Simulation summary

transition-state theory on r2SCAN+rVV10 predicts that the reaction [C5H9O2]* + Hf(NMe2)4 → NMe2* + [C5H9O2]Hf(NMe2)3 (Hf(NMe2)4 = tetrakis(dimethylamido)hafnium) at a full inhibitor layer of pivalic acid (bound by tBuCOOH + OH* → C5H9O2* + H2O; 2.8 per nm²), less one molecule per cell, on non-crystalline SiO2 with 4.1 surface OH groups per square nanometer (1.45 nm² supercell, gas pressure 10 Pa) (remark: not checked against measurements; an unconfirmed saddle; one patch of a glass that a learned potential made; the separated products may be too high; the slab has a lower form; with estimated vibrations) has a log10 of the site-normalized net reaction rate in s⁻¹ at 150 °C, with competing channels neglected of -9.1, a log10 of the site-normalized net reaction rate in s⁻¹ at 250 °C, with competing channels neglected of -8.4 and a log10 of the site-normalized net reaction rate in s⁻¹ at 350 °C, with competing channels neglected of -7.9.

transition-state theory on optB88-vdW//r2SCAN+rVV10 gives the reaction MoOCl4 → MoOCl3* + Cl* at a full inhibitor layer of butanethiol (bound by BuSH → C4H9* + S* + ½ H2; 2.7 per nm²), less one molecule per cell, on clean W(110) surface (1.48 nm² supercell, gas pressure 10 Pa) (remark: not checked against measurements; other bonds change too; the product can fall back, so it assumes a further step that takes 1 s; with estimated vibrations) a log10 of the site-normalized net reaction rate in s⁻¹ at 250 °C, with competing channels neglected of 4.1, a log10 of the site-normalized net reaction rate in s⁻¹ at 400 °C, with competing channels neglected of 3.9 and a log10 of the site-normalized net reaction rate in s⁻¹ at 550 °C, with competing channels neglected of 3.4.

transition-state theory on HSE06-D3(BJ)//r2SCAN+rVV10 predicts that the reaction N-H* + MoO2Cl2 → N-MoO2Cl* + HCl at a full inhibitor layer of hexafluoroacetylacetone (enol) (bound by Hhfac + NH2* → C5HO2F6* + NH3; 1.7 per nm²), less one molecule per cell, on amorphous Si3N4 with 4.3 NH2 and 4.3 NH per 100 Å² of surface (1.16 nm² supercell, gas pressure 10 Pa) (remark: not checked against measurements; from a constrained structure, not a true saddle; its edge-sharing tetrahedra may be unusually reactive; one patch of a glass that a learned potential made; the slab has a lower form; with estimated vibrations) has a log10 of the site-normalized net reaction rate in s⁻¹ at 250 °C, with competing channels neglected of 2.1, a log10 of the site-normalized net reaction rate in s⁻¹ at 400 °C, with competing channels neglected of 1.6 and a log10 of the site-normalized net reaction rate in s⁻¹ at 550 °C, with competing channels neglected of 1.3.

transition-state theory on ωB97M-V//r2SCAN+rVV10 predicts that the reaction [C5H7O2]* + Hf(OtBu)4 → OtBu* + [C5H7O2]Hf(OtBu)3* (Hf(OtBu)4 = tetrakis(tert-butoxo)hafnium) at a full inhibitor layer of acetylacetone (enol) (bound by Hacac + OH* → C5H7O2* + H2O; 3.3 per nm²), less one molecule per cell, on non-crystalline HfO2 with 6.7 surface OH groups per square nanometer (1.19 nm² supercell, gas pressure 10 Pa) (remark: not checked against measurements; an unconfirmed saddle; crowded by its periodic images; one patch of a glass that a learned potential made; the product can fall back, so it assumes a further step that takes 1 s; with estimated vibrations) has a log10 of the site-normalized net reaction rate in s⁻¹ at 150 °C, with competing channels neglected of -21.3, a log10 of the site-normalized net reaction rate in s⁻¹ at 250 °C, with competing channels neglected of -21.3 and a log10 of the site-normalized net reaction rate in s⁻¹ at 350 °C, with competing channels neglected of -21.3.

transition-state theory on r2SCAN+rVV10 gives the reaction C5H7O2* + H* → Hacac at a full inhibitor layer of acetylacetone (enol) (bound by Hacac + OH* → C5H7O2* + H2O; 2.8 per nm²) on wz-CoO(0001) with 5.7 bridging OH nm⁻², as a model of the native oxide on cobalt (surface cell area 1.40 nm²) (remark: this method missed its lab check on layers' densities and losses) a log10 of the site-normalized net reaction rate in s⁻¹ at 150 °C, with competing channels neglected of -15.6, a log10 of the site-normalized net reaction rate in s⁻¹ at 250 °C, with competing channels neglected of -9.1, a log10 of the site-normalized net reaction rate in s⁻¹ at 350 °C, with competing channels neglected of -4.7 and a log10 of the site-normalized net reaction rate in s⁻¹ at 450 °C, with competing channels neglected of -1.6.

transition-state theory on r2SCAN+rVV10 gives the reaction Mo(CO)5* + H2 → Mo(CO)5(H2) (which leaves the surface) on TiN(111), with a full layer of O in the places of the next N, and H on one O in three, carrying the product of Mo(CO)6 → Mo(CO)5* + CO (0.93 nm² cell, gas at 10 Pa) (remark: not checked against measurements; a structure isn't fully relaxed; the precursor's own reaction is doubtful) a log10 of the site-normalized net reaction rate in s⁻¹ at 150 °C, with competing channels neglected of -6.2, a log10 of the site-normalized net reaction rate in s⁻¹ at 250 °C, with competing channels neglected of -4.2, a log10 of the site-normalized net reaction rate in s⁻¹ at 350 °C, with competing channels neglected of -2.9 and a log10 of the site-normalized net reaction rate in s⁻¹ at 450 °C, with competing channels neglected of -1.9.

transition-state theory on HSE06-D3(BJ)//r2SCAN+rVV10 gives the reaction Hf(MeCp)2Me2 → Hf(MeCp)2Me* + Me* (Hf(MeCp)2Me2 = dimethylbis(methylcyclopentadienyl)hafnium) on amorphous Al2O3 with 7.2 OH per nm² (2.22 nm² cell, gas at 10 Pa) (remark: r2SCAN+rVV10 missed its lab check on sticking probabilities; a lower path may exist; includes a surface proton's move; one patch of a glass that a learned potential made; the product can fall back, so it assumes a further step that takes 1 s; the slab has a lower form; with estimated vibrations) a log10 of the site-normalized net reaction rate in s⁻¹ at 150 °C, with competing channels neglected of -10.1, a log10 of the site-normalized net reaction rate in s⁻¹ at 250 °C, with competing channels neglected of -11.2, a log10 of the site-normalized net reaction rate in s⁻¹ at 350 °C, with competing channels neglected of -12.0 and a log10 of the site-normalized net reaction rate in s⁻¹ at 450 °C, with competing channels neglected of -12.5.

transition-state theory on r2SCAN+rVV10 predicts that the reaction MoOF4 → MoOF3* + F* at a full inhibitor layer of bis(dimethylamino)dimethylsilane (bound by SiMe2(NMe2)2 → SiC6H17N2* + ½ H2; 2.0 per nm²), less one molecule per cell, on bare Mo(110) (1.54 nm² cell, gas at 10 Pa) (remark: not checked against measurements; the product can fall back, so it assumes a further step that takes 1 s; with estimated vibrations) has a log10 of the site-normalized net reaction rate in s⁻¹ at 250 °C, with competing channels neglected of 1.6, a log10 of the site-normalized net reaction rate in s⁻¹ at 400 °C, with competing channels neglected of 1.3 and a log10 of the site-normalized net reaction rate in s⁻¹ at 550 °C, with competing channels neglected of 1.0.